Simulation summary

ordered Hf0.6Zr0.2Ti0.2Se2, 2D slab / HISS / conduction band minimum below the vacuum level: 5.1 eV
ZrS2 [P21/m], (100) surface, 9.6 Å film / HISS / conduction band minimum below the vacuum level: 4.6 eV
(010)-oriented TiVO4 surface [P21/m], 5.5 Å film / PBEsol+SOC / conduction band minimum below the vacuum level: 4.8 eV
Fr2Na3Br5 [C2/m], (010) surface, 7.0 Å film / PBEsol (remark: doubtful: the cell may not be fully relaxed) / conduction band minimum below the vacuum level: 2.1 eV
ordered PtS0.5Se1.5, 2D slab / TM / conduction band minimum below the vacuum level: 4.3 eV
Zr2TiS6 [C2/m], 2D slab, 2 layers / vdW-DF-cx / conduction band minimum below the vacuum level: 5.7 eV
(100)-oriented CuGe2P3 surface [Imm2], 7.6 Å film / r2SCAN / conduction band minimum below the vacuum level: 5.1 eV
ordered Sb2Se1.5Te1.5 [Cm], 2D slab, 1 layer / r2SCAN+rVV10 (remark: doubtful) / conduction band minimum below the vacuum level: 4.5 eV
(10-10)-oriented Cs2SnCl6 surface [P-3m1], 12.5 Å film / HISS / conduction band minimum below the vacuum level: 2.9 eV
(010)-oriented ordered Hg0.4Zn0.6Se0.8Te0.2 surface [R3m], 4.2 Å film / rev-vdW-DF2 / conduction band minimum below the vacuum level: 4.0 eV
(100)-oriented orthorhombic BiF3 surface, 13.0 Å film / PBEsol / conduction band minimum below the vacuum level: 3.1 eV
(11-20)-oriented CsGeBiBr6 surface [P312], 10.9 Å film / PBEsol / conduction band minimum below the vacuum level: 3.6 eV
(100)-oriented ordered Cs0.6Rb0.4I surface [C2/m], 7.6 Å film / HSE06 / conduction band minimum below the vacuum level: 1.8 eV
(110)-oriented double perovskite NaBa2O6I surface, 11.7 Å film / HSE06 / conduction band minimum below the vacuum level: 2.6 eV
(110)-oriented HgZn2S3 surface [P21], 11.4 Å film / r2SCAN / conduction band minimum below the vacuum level: 4.2 eV
(001)-oriented AgPbAsS3 surface [P21/c], 10.9 Å film / HISS+SOC / conduction band minimum below the vacuum level: 3.9 eV
(11-20)-oriented TlTaF6 surface [R-3m], 3.9 Å film / HSE06 / conduction band minimum below the vacuum level: 2.9 eV
BaAl2S4 [P4/nbm], (100) surface, 11.5 Å film / rev-vdW-DF2 / conduction band minimum below the vacuum level: 3.2 eV
PtSSe [C2/m], 2D slab, 1 layer / BEEF-vdW / conduction band minimum below the vacuum level: 4.7 eV
Sr2GeAsSb [P-1], (100) surface, 13.5 Å film / PBEsol / conduction band minimum below the vacuum level: 3.1 eV
SnZnS2 [Cm], 2D slab, 2 layers / LDA (remark: doubtful) / conduction band minimum below the vacuum level: 4.5 eV
(10-10)-oriented MgS surface [P63mc], 3.5 Å film / LDA / conduction band minimum below the vacuum level: 3.8 eV
(110)-oriented LaRu2AlO6 surface [Pmn21], 8.9 Å film / PBEsol / conduction band minimum below the vacuum level: 3.9 eV
(100)-oriented ordered Cd0.25Zn0.75S surface [Pmn21], 9.6 Å film / MS0 / conduction band minimum below the vacuum level: 3.5 eV
(110)-oriented ordered GaP0.5Sb0.5 surface [I-42d], 16.3 Å film / r2SCAN+D3(BJ) / conduction band minimum below the vacuum level: 4.0 eV
(110)-oriented Cs2TlMnCl6 surface [Fm-3m], 7.5 Å film / r2SCAN+rVV10 / conduction band minimum below the vacuum level: 5.6 eV
Bi4Sb2SeTe8, 2D slab / r2SCAN / conduction band minimum below the vacuum level: 4.4 eV
(001)-oriented CdSnGe2O6 surface [C2/c], 10.5 Å film / r2SCAN / conduction band minimum below the vacuum level: 3.9 eV
CuC2NH2Br [P-1], 2D slab, 2 layers / rVV10 / conduction band minimum below the vacuum level: 3.9 eV
SiP, 2D slab / TASK / conduction band minimum below the vacuum level: 3.8 eV
(100)-oriented Ag5F3Br2 surface [C2/m], 5.1 Å film / HSE06 / conduction band minimum below the vacuum level: 4.5 eV
CsKCd2Sb2 [P-3m1], (11-20) surface, 4.8 Å film / HISS / conduction band minimum below the vacuum level: 2.0 eV